| Formula | Symmetry | System | Functional | Remark | Result |
|---|---|---|---|---|---|
| reaction Hf(CH3O)(MeCp)2(CH3)* → Hf(CH3O)(MeCp)(CH3)* + (MeCp)* on Si-terminated HfSi(210) (axes b < c < a) | - | - | r2SCAN+rVV10//rev-vdW-DF2 | the same calculation in rev-vdW-DF2 missed its lab check; DFT didn't follow the whole path | activation barrier from the adsorbed reactant 1.06 eV; energy of the transition state relative to the gas-phase reactant -1.02 eV |
| H3O⁺-mediated Si–N hydrolysis in the SiN_x cluster model Si(NH2)2(OH)-NHSiH3 in aqueous acid | - | 6 additional explicit water molecules, 1 M etchant, associative mechanism | PBE0-D3(BJ)/SMD//B3LYP-D4 | this method missed its lab check | Gibbs energy of the fourth intermediate relative to the separated reactants (adduct, 25 °C) -28.3 kJ/mol; Gibbs energy of the fifth transition state relative to the separated reactants (H transfer, 25 °C) -15.6 kJ/mol; Gibbs energy of the fifth intermediate relative to the separated reactants (adduct, 25 °C) -28.5 kJ/mol; Gibbs energy of the sixth transition state relative to the separated reactants (Si-N breaks, 25 °C) -11.2 kJ/mol; Gibbs energy of the product complex relative to the separated reactants (25 °C) -101.0 kJ/mol |
| amorphous In-Ga oxide (In:Ga = 2:1) | - | Ga atom (neighbours O at 1.81, 1.82 and 1.85 Å; H at 1.65 Å; nearest metal In at 3.21 Å; 1.65 Å from the defect) at an O vacancy holding one H (charge +1; as H on metal; the missing O was bonded to 2 In and 1 Ga; nearest metals Ga at 1.9 Å, In at 2.1 Å, In at 2.7 Å, In at 3.3 Å and In at 3.5 Å) | HSE06 ΔSCF on r2SCAN geometries | not checked against measurements; a learned potential made the glass; without the cell's charged background, about 0.2 eV higher per unit of positive charge | core-level Ga 2p binding-energy shift (relative to its element's mean in the defect-free film) 0.07 eV |
| a-Ta2O5 (4.7 OH/nm²) | - | C atom (in C5H16NSi, which has no bond to the surface; bonded to 3 H and N; C-N 1.48 Å) of reacted SiMe3(NMe2) (turned into C5H16NSi (with H from the slab, with no bond to the surface)), areal coverage of 0.79 per square nanometer | HSE06 ΔSCF on r2SCAN+rVV10 geometries | not checked against measurements; one small patch, and a learned potential made the glass; the surface is metastable, as it has a lower form; other products may be lower | core-level C 1s binding-energy shift (relative to C bonded to 3 H and N in gaseous SiMe3(NMe2)) 0.84 eV |
| reaction HF* + O* → OH* + F* on Rh(100) | - | - | RPBE//rev-vdW-DF2 | a lower minimum lies just before the saddle; the saddle is mainly another motion than the bond's breaking | activation barrier from the separately adsorbed reactants 0.01 eV |
| gaseous MoCl3(NCMe) | - | name: (acetonitrile)trichloromolybdenum | binary-encounter-Bethe (BEB) theory on G0W0 levels//ωB97X-D3(BJ) | not checked against measurements | peak total electron-impact ionization cross section 23.2 Å²; electron energy at the peak of the ionization cross section 69 eV |
| β-PbF2(111) | - | reaction PbBr* + F* → Pb vacancy + PbFBr(g) at a top Pb atom (originally bonded to 7 F), 1.35 nm² cell | HSE06-D3(BJ)//r2SCAN+rVV10 | not checked against measurements; may include a rearrangement of the surface; the vacancy's form may be peculiar to r2SCAN+rVV10 | desorption energy of the etch product 3.04 eV |
| monoclinic Ga2O3 | - | complex of a Ga vacancy defect and a Hf-for-Ga substitution, first Ga site 4-coordinate by O, mean 1.84 Å, second Ga site 4-coordinate by O, mean 1.84 Å, spin-only moments 2 μB (charge +2) and 1 μB (charge +1) | DD-r2SCAN | one charge is never the lowest (negative U); the pair isn't bound at some charges; one vibration describes it poorly; such values missed their lab check | Huang Rhys factor (charge +2, from the geometry of charge +1) 68; effective phonon energy (charge +2, along the +2/+1 configuration coordinate) 21 meV; Huang Rhys factor (charge +1, from the geometry of charge +2) 80; effective phonon energy (charge +1, along the +2/+1 configuration coordinate) 31 meV; emission width at 0 K (electron capture at charge +2) 0.51 eV |
| diamond cubic Si | Fd-3m | interstitial Ru, net spin 1 μB at charge +1 and 2 μB at charge 0 | HISS | such values missed their lab check | vertical emission energy if radiative (electron capture at charge +1) 1.19 eV; vertical photoionization energy (electron release from charge 0) 1.26 eV; vertical emission energy if radiative (hole capture at charge 0) 0.16 eV; vertical photoionization energy (hole release from charge +1) 0.23 eV |
| germanium vacancy close to the interface between SiO2 and Si0.5Ge0.5(001) strained to the Si lattice constant | - | 9.1 Å into Si0.5Ge0.5 from interface 2, 2 Ge/2 Si-bonded site, EF at VBM(Si0.5Ge0.5), Ge reservoir | HISS | one site in one model; a nearby site is lower; a lower state of another sort isn't counted; not converged with the cell's size; not checked against measurements | formation energy (charge -2) 5.25 eV |
| Al2Au | No. 225 | Rh diffusing by the vacancy mechanism, substitutional on the Al site, paired with V_Al | r²SCAN | - | Bader charge of Rh (in the lowest state) -1.32 e; magnetic moment of Rh (in the lowest state) 0 μB; relaxation volume (in the lowest state) -5.9 Å³; shortest Rh-Al distance (in the lowest state) 2.59 Å; shortest Rh-Au distance (in the lowest state) 2.98 Å |
| W(CH3)6* → W(CH2)(CH3)5* + H* on I-precovered, Si-terminated tetragonal WSi2(112) (4.8 I/nm²) | - | 1.24 nm² surface supercell | r2SCAN+rVV10//rev-vdW-DF2 | the same calculation in rev-vdW-DF2 missed its lab check on clean surfaces' barriers; the surface itself rearranges; the layer rearranges into a higher form than its reference, and a lower one may exist; a lower path, on which other bonds change too, may exist; only an estimate, as no saddle converged; the clean surface's value is doubtful | energy of the transition state less that on the clean surface, both relative to the gas 2.05 eV |
| intermediate 1 in the scission of the Zr-O bond of ZrO2 (cluster model Zr(OH)2F-OZr(OH)3) by HF in an aqueous medium | - | 3 further explicit waters, etchant at 1 mol/L, a path on which the metal first binds the new group; at this point: with the bond whole and a new group other than water on the metal | B3LYP-D4/C-PCM | - | Zr-O distance (bond to the leaving group) 2.000 Å |
| freestanding (100)-oriented tetragonal Hf0.5Zr0.5O2 (P42/nmc) thin film with a thickness of 8 cation layers | - | hkl in the 3.6 × 3.6 × 5.2 Å setting, alternating-plane Hf/Zr ordering, each face carrying 1 × (3 O → 2 N) in a 37 Å² surface cell | r2SCAN+rVV10 | not checked against measurements; it may have no barrier to the lower form; only metastable; the k-mesh can miss a band edge | electron affinity (from the bulk band edge, face with the higher vacuum level) 1.64 eV; electron affinity (from the bulk band edge, face with the lower vacuum level) 1.42 eV |
| amorphous HfO2 with 6.7 OH per nm² | - | band of the O-H stretch of weakly hydrogen-bonded OH bonded to two Hf (the higher in wavenumber of 2 such; 2 modes per cell) at the reacting site after the step O-H* + HfCl4 → O-HfCl3* + HCl, 1.2 nm² cell | GGA-PBEsol | not checked against measurements; one small patch, and a learned potential made the glass; the product may have lower forms; rough, from few k-points | infrared intensity (per cell, summed over both in-plane directions) 430 km/mol |
| gallium zinc oxide (amorphous, 2 Ga per 1 Zn) | - | O atom (bonded to 2 Ga and 1 Zn at 1.87 to 1.99 Å), quenched structure 8, no defects | r²SCAN | such values missed their lab check; a learned potential made the glass | quadrupole coupling C_Q of ¹⁷O 4.47 MHz; field-gradient asymmetry η 0.80 |